Computed values

compound  space group  case  theory  remark  result
InGaZnO4  P2/m, #10  Ag replacing Ga, with its cations ordered, net spin 0 μB at charge 0 and 1 μB at charge -1  HISS + one-dimensional multiphonon theory with HSE06 coupling  such values missed their lab check badly, and real capture can be far faster  direct multiphonon-emission cross section for conduction-band electron capture at room temperature, q = 0 4.7e-18 cm²
near-interface oxygen vacancy at SiO2/4H-SiC(1-100)  -  2.6 Å into the amorphous SiO2 from interface 2, at a site bonded to 2 Si  HSE06  one site in one model; one charge is only metastable; this method missed its lab check; includes rebonding  Franck–Condon level for +1 → 0 above the valence band top of 4H-SiC 1.66 eV; E(q = 0, geometry of q = +1) − E(q = 0, relaxed geometry) 1.87 eV; mass-weighted displacement ΔQ between charge states +1 and 0 3.2 amu^½ Å
N at the [-111] Σ13 (431) symmetric tilt grain boundary in fcc Cu  -  one solute atom per 0.98 nm²  r2SCAN  this method missed its lab check  lowest segregation energy, referenced to an interstitial site in bulk Cu (negative values favour segregation) -0.76 eV
C at the fcc Rh Σ7 (321)[-111] symmetric tilt GB  -  one solute atom per 0.81 nm²  r2SCAN  this method missed its lab check  lowest segregation energy, referenced to an interstitial site in bulk Rh (negative values favour segregation) -0.45 eV
a shorted capacitor of polar (Pca21) Hf0.5Zr0.5O2 (001) between W(110) electrodes  -  8 cation planes thick, ordered alloy, bcc W strained to fit the film, abrupt single-domain model, polarization counted from cubic fluorite, with 1/2 O removed and 1/2 N added for each outermost cation at its top interface  PBEsol on r²SCAN+rVV10 geometries  not checked against measurements  shift in the average of the top and bottom electron barriers on switching the polarization from down to up -0.39 eV; net energy change on reversing the polarization from down to up 0.05 J/m²
F-43m 3C-SiC with 1.56% Ga occupancy of the C site (7.6×10²⁰ cm⁻³)  -  periodic array of neutral dopants, at the undoped r2SCAN lattice, no spin-orbit coupling  TASK on r²SCAN geometries  not checked against measurements  computed energy gap change due to doping, between the band edges of host character 0.134 eV
compacted amorphous SiO2  -  reaction Si-O + H2O → Si-OH + H-O of one molecule with one Si-O bond, at one 1.62 Å bond picked for a low transition state, with the attacked Si bonded to 4 O, and the leaving O to 2 Si at an angle of 138° to the bond  r²SCAN+rVV10  barely checked against measurements; the glass is a bond-switching model; probably about 0.2 eV too low, to judge by coupled cluster on molecules  energy of the activated complex relative to the free gas and the bare glass 0.27 eV; reaction barrier measured from the molecule's most stable state beside the bond 0.76 eV
OH-covered Al/Ir-terminated IrAl(110)  -  1.02 nm² cell  rev-vdW-DF2  the surface itself rearranges; lies above a mixture of thinner and denser layers in rev-vdW-DF2  electron work function at a surface coverage of 9.8 nm⁻² 3.07 eV; adsorbate Bader charge, averaged over the adlayer, at 9.8 adsorbates/nm² -0.80 e
decomposition of adsorbed BHN(CH3)2 to adsorbed N(CH3)2 and adsorbed BH on the Mo(321) surface  -  -  optB88-vdW//rev-vdW-DF2  not checked against measurements  reaction energy relative to isolated adsorbed species, without coadsorbate interactions -0.30 eV
amorphous HfO2 with 6.7 OH/nm²  -  ZrCl4 adsorbed, 1.19 nm² cell  optB88-vdW//r²SCAN+rVV10  not checked against measurements; includes a surface proton's move; one patch of a glass that a learned potential made  ΔE_ads for the molecularly adsorbed state (negative = stable) -2.45 eV
gas-phase abstraction Cu(acac)2 + CH3 → Cu(CH3C(O)CHC(CH2)O)(acac) + CH4  -  acac: acetylacetonate  ωB97M-V//ωB97X-D3(BJ)  this method missed its lab check on activation energies  enthalpy barrier at 298 K with respect to the free reactants on the triplet potential energy surface 40.4 kJ mol⁻¹
a shorted capacitor of polar (Pca21) HfO2 (001) between LaO-ended LaNiO3(001) electrodes  -  8 cation planes thick, cubic perovskite LaNiO3 strained to fit the film, abrupt single-domain model, polarization counted from cubic fluorite  RPBE on r²SCAN+rVV10 geometries  the same calculation in HSE06 missed its lab check; the electrode is strained by up to 6.6%; an electrode reconstructed  n-type Schottky barrier with polarisation pointing away from the interface 3.11 eV; electron barrier height for polarization directed toward the interface 2.83 eV; hole Schottky barrier height with polarization pointing away from the interface 1.41 eV; Schottky barrier for holes Φ_Bp (P toward the contact) 1.69 eV
zinc-blende GaAs  F-43m  C on Ga's site, charge +1, no free-carrier scattering, 1e20 defects/cm³  HSE06 (partly with r²SCAN force constants) + T-matrix and Boltzmann transport  the same calculation in r2SCAN missed its lab check on dopants that give free carriers; the defect's scattering is probably a little low  phonon thermal conductivity k_ph at room temperature for a Casimir length of 20 nm 5.79 W/m-K; phonon thermal conductivity k_ph at room temperature for a Casimir length of 100 nm 11.8 W/m-K; phonon thermal conductivity k_ph at room temperature for a Casimir length of 1000 nm 21.8 W/m-K
a 5-atom W cluster on bare TiN(100)  -  lowest form found, unreacted with the surface  r²SCAN+rVV10  this method missed its lab check; the program warned about an electronic state  −E_form per atom of the adsorbed cluster, relative to isolated adatoms (positive = stable) 2.56 eV; detachment energy of one atom to an isolated adatom 3.09 eV; per-atom energy with the bulk metal as zero 2.53 eV; average binding energy per atom of the supported cluster, free-atom reference (positive = bound) 5.82 eV; fragmentation energy into adsorbed clusters of 3 and 2 atoms 4.66 eV
gas-phase dissociative ionization e⁻ + AlCl3(SMe2) → AlCl3⁺ + Me2S + 2 e⁻  -  -  ωB97M-V//ωB97X-D3(BJ)  not checked against measurements  thermochemical threshold at 0 K 12.64 eV
amorphous indium gallium zinc oxide with an atomic ratio of In:Ga:Zn = 3:1:2  -  H atom (of a hydroxyl; nearest O at 0.988 and 1.72 Å; its O has In at 2.11 Å (which has 5 O), In at 2.14 Å (6 O)) at interstitial H (charge +1; as a hydroxyl; nearest metals In at 2.4 Å, In at 2.6 Å, In at 2.8 Å, In at 2.9 Å and In at 3.4 Å)  HSE06 on r²SCAN geometries  such values missed their lab check, which had only other elements; a learned potential made the glass  ²H QCC (C_Q) 0.225 MHz; electric-field-gradient (EFG) asymmetry η 0.08
bare W(100)  -  one impact of a neutral 8 eV He atom, incident along the normal, on a line that passes 1.19 Å from W at the top and 1.11 Å from W 1.5 Å below the top, slab at 0 K, at the moment of the greatest force on the projectile  r2SCAN  not checked against measurements; one trajectory, not a mean  potential energy with respect to the substrate at rest and the projectile at infinite separation 4.01 eV
amorphous In-Ga-Zn oxide (In:Ga:Zn = 1:2:1)  -  O atom (neighbours Ga at 1.84 Å (which has 4 O), Zn at 1.95 Å (4 O), Ga at 1.98 Å (5 O)), defect-free, quenched sample 4  LAK ΔSCF on r²SCAN geometries  not checked against measurements; a learned potential made the glass  ΔE_B(O 1s) with respect to the pristine-film O average -0.05 eV
Si(100)-(2×1), with one H on each dimer atom  -  reaction Si-H* + MoOF4 → Si-F* + MoHOF3, 1.18 nm² cell, gas at 10 Pa  transition-state theory on rev-vdW-DF2//r²SCAN+rVV10  this method missed its lab check on sticking probabilities; an electron probably moves on adsorption  Arrhenius parameter E_a for the rate constant from the adsorbed state at 250 °C 0.80 eV; log10(k/s⁻¹) from the adsorbed state at 250 °C 4.9
wurtzite GaN doped with 8.33% In on the cation sites  -  stress-free, one quasi-random Ga44In4N48 cell  r2SCAN  not checked against measurements  squared thickness-mode coupling factor k_t² 1.6 %
CH3C(C)CH2(ads) → CH3C(C)CH(ads) + H(ads) on Al-terminated γ-TiAl(110)  -  -  harmonic transition-state theory on RPBE//rev-vdW-DF2  -  log10(k_1/s⁻¹), forward step, T = 200 °C 4.3; log10(k_1/s⁻¹), forward step, T = 300 °C 5.8; log10(k_1/s⁻¹), forward step, T = 400 °C 6.8; log10 of the reverse rate constant in s⁻¹ at 300 °C, per site at unit coverages 3.1
rock-salt ZrN  Fm-3m  H migration by the interstitial mechanism, path: the lowest for long-range travel  PBEsol  not checked against measurements  lowest eigenvalue of the saddle-point elastic dipole tensor relative to the orientation-averaged ground state (positive for lattice expansion) -2.7 eV; second-largest eigenvalue of the migration dipole tensor P_sad − ⟨P_gs⟩, ground state averaged over its orientations, positive sign for dilation 4.8 eV; highest principal value of the activation elastic dipole tensor (saddle point minus orientation-averaged ground state, positive for expansion) 6.8 eV
Hf2P  Pnnm, #58  -  rev-vdW-DF2  not checked against measurements  formation free energy at 200 °C with harmonic phonons, referenced to solid Hf and black phosphorus -1.000 eV/atom; formation free energy at 300 °C with harmonic phonons, referenced to solid Hf and black phosphorus -0.995 eV/atom; formation free energy at 400 °C with harmonic phonons, referenced to solid Hf and black phosphorus -0.990 eV/atom
clean NiSi(010) (Pnma setting, b the shortest axis)  -  O atom (bonded to 2 Si of the surface) of reacted O3 (split into O (on Si) and 2 × O (on Ni and Si)), coverage 0.89 per nm²  r²SCAN+rVV10  the thin slab distorts; the surface is metastable, as it has a lower form; other products may be lower  shortest O–Si bond length to the surface 1.69 Å; longest O–Si(surf) bond length 1.70 Å; vertical distance above the highest heavy atom of the adsorbate-free surface 1.2 Å
(0001)-oriented wurtzite Al0.67Sc0.33N between short-circuited titanium-terminated TiC(111) electrodes  -  8 cation planes thick, ordered alloy with zigzag chains of the rarer cation, rock-salt TiC strained to fit the film, abrupt single-domain model, at the interface that the polarization points toward  r²SCAN+rVV10  not checked against measurements; the electrode is strained by up to 7.1%  areal density of contacts between scandium in the film and titanium in the electrode 10.9 per nm²; shortest Sc(film)–Ti(electrode) distance 3.06 Å; mean interfacial bond length between film Sc and electrode Ti 3.06 Å
monoclinic ZrO2  P21/c, #14  C replacing O, charge -1, spin 1/2, on the O site with 4 Zr at a mean 2.21 Å, about C1 symmetry, nucleus: O with 4 Zr at 2.16 to 2.25 Å, 2.69 Å from the atom with the most spin  r²SCAN on HSE06 geometries  this charge is never the stable one  quadrupolar coupling constant χ of oxygen-17 -0.70 MHz; net spin within the atom's Voronoi cell 0.034 electrons
amorphous indium gallium zinc oxide with an atomic ratio of In:Ga:Zn = 1:1:2  -  Zn atom (bonded to 3 O; to 4 O without the defect; 2.57 Å from the defect) at an O vacancy holding one H (charge -1; as H on metal; the missing O was bonded to 2 In and 2 Zn; nearest metals In at 1.7 Å, Zn at 1.9 Å, Zn at 2.0 Å, Zn at 2.6 Å and Zn at 3.3 Å)  LAK on r²SCAN geometries  such values missed their lab check; a learned potential made the glass; it may ionize in a larger cell; metals trap two of the electrons, and in HSE06 such forms are almost never as stable as charge +1; includes a lasting rearrangement of the glass  ⁶⁷Zn quadrupolar coupling constant C_Q 57.1 MHz
CoAl  Pm-3m, #221  free-standing 0.64 nm diameter [111] nanowire, 14 atoms per repeat, as Al7Co7  PBEsol  a lower magnetic state may have been missed  Fermi-level DOS per atom 0.700 states/(eV atom)
amorphous indium gallium zinc oxide with an atomic ratio of In:Ga:Zn = 5:1:6  -  In atom (with a share of the trapped electrons; neighbours O at 2.07, 2.11, 2.16 and 2.29 Å; nearest metal Zn at 2.69 Å; 2.02 Å from the defect) at an O vacancy (charge 0; the missing O was bonded to 2 In and 2 Zn; nearest metals Zn at 1.7 Å, In at 1.8 Å, In at 2.0 Å, Zn at 2.4 Å and Zn at 3.1 Å)  HSE06 ΔSCF on r²SCAN geometries  not checked against measurements; a learned potential made the glass  ΔE_B(In 3d) with respect to the pristine-film In average 0.09 eV
hydroxylated α-Al2O3(0001) surface (15.3 bridging OH nm⁻²)  -  reaction O-H* + (O)2MoF4* → (O)3MoF3* + HF (later ligand exchange; following O-H* + MoF6 → O-MoF5* + HF and then O-H* + O-MoF5* → (O)2MoF4* + HF; the grafted Mo is bonded to two O and one OH of the surface), 1.37 nm² cell  HSE06-D3(BJ)//r²SCAN+rVV10  r2SCAN+rVV10 missed its lab check on barriers  barrier height 0.79 eV; ΔE‡_rev (adsorbed products) 0.54 eV; overall kinetic barrier for reaction and desorption (largest cumulative climb between any state and a later one) 0.82 eV
gas-phase reaction TaF5(AsH3) → TaF5 + AsH3  -  -  a collision-limit estimate on PBE0-D3(BJ)  not checked against measurements  log10 of an upper bound on the high-pressure rate constant in s⁻¹ at 200 °C 12.9
one silver atom substituting for silicon in the uppermost plane of the silicon-terminated (112) face of tetragonal MoSi2  -  -  BEEF-vdW on rescaled rev-vdW-DF2 geometries  the same calculation in rev-vdW-DF2 missed its lab check on pure metals  reaction energy ΔE for host + Ag(s) → Ag-substituted host + Si(s) 0.59 eV; ΔE_seg (this site minus the equivalent site at 4.4 Å depth) -2.61 eV